Simulation summary

Formula, Space group, System, Theory, Remark, Result
hexagonal CoAg, P-6m2, "(11-20) face, 6.7 Å thick layer", GGA-PBE, doubtful, electron spin polarization in an energy window around EF -75.49 %
rutile VO2, P42/mnm, "(100) surface, 4.6 Å film", DFT-LDA, doubtful, electronic density of states near the Fermi level (within about 0.2 eV) 0.977 states/eV per atom